r2SCAN+rVV10 with HSE06 band edges gives the point defect V(Sr) in Sr3TeS2 (#71) (Wyckoff position 4i (0, 0, 0.32), at the chemical potential limit that most favours the defect) (remark: further charges may be stable) a formation energy with Fermi level at valence band top (charge -2) of 3.69 eV.
r2SCAN with HSE06 band edges gives the point defect Rb(i) in Rb4Mg3H10 (#64) (chemical potentials set by the host's decomposition products) (remark: further charges may be stable) a formation energy with Fermi level at valence band top (charge +1) of -1.29 eV.
r2SCAN predicts that a (110) slab of La3Os2O10 (#12) (top layer half a plane of La, then O and O) has a work function of 3.49 eV.
r2SCAN+U predicts that the (31-1) surface of Rb2LiVCl6 (C2/m) (ending in 2 Cl over Rb2LiVCl2) has a moment within spheres of topmost atoms (V) of 1.73 μB.